At the PBEsol level, Hf5Ag3 (space group P4/mmm, No. 123) shows a volume of 19.6 Å^3/atom.
At the LAK level, Sr2CaSnO (space group P4/mmm, No. 123) shows a volume of 26.5 Å^3/atom.
At the PBEsol level, RhNiCu3Al5 (space group P4mm, No. 99) (+2% biaxial strain in the (100) plane) shows a volume of 12.8 Å^3/atom.
At the r²SCAN level, CsFe2As2 (space group I4/mmm, No. 139) (remark: doubtful) shows a volume of 21.6 Å^3/atom.
At the rev-vdW-DF2 level, Zn2SO4 (space group P2/c, No. 13) shows a volume of 14.1 Å^3/atom.
According to r²SCAN, fergusonite gadolinium niobate (-1% uniaxial strain along [010]) has a volume of 12.6 Å^3/atom.
At the PET-OMat-S (machine-learned potential) level, CoPdNi4 (space group C2/m, No. 12) (-3% uniaxial strain along [100]) shows a volume of 11.6 Å^3/atom.
According to PBEsol, Sn2SiSe3S (space group Cm) (Cm order with 33% unlike pairs) has a volume of 27.9 Å^3/atom.
At the HSE12s level, Ti2WB2 (space group P4/mbm, No. 127) shows a volume of 11.4 Å^3/atom.
At the MACE-MPA-0 (machine-learned potential) level, Co3Ga (space group Fm-3m) shows a volume of 11.6 Å^3/atom.
According to HSE06, Ca3BiClBr2 (space group P4/mmm, No. 123) has a volume of 32.9 Å^3/atom.
At the PET-OMAD-S (machine-learned potential) level, BAlN2 (space group Pca2_1, No. 29) (+3% biaxial strain in the (001) plane) shows a volume of 8.1 Å^3/atom.